Simulation summary

| Formula | Functional | Change in zero-point energy upon adsorption [eV] | sum of net atomic Bader charges over the adsorbate [e] | Adsorbate-induced work function change, one adsorbate per 1.36 nm² [eV] | Wavenumber of the stiffest harmonic adsorbate mode [cm⁻¹] |
|---|---|---|---|---|---|
| SiClF3 adspecies on the Si termination of C54 TiSi2(111) | rev-vdW-DF2 | 0.02 | -0.05 | 0.03 | 961 |